formula & symmetry & method & net spin moment [μB per atom] \\
\hline
Cs2 Pb1 Zn1 & Cmcm, orthorhombic & r2SCAN+rVV10 & 0.0 \\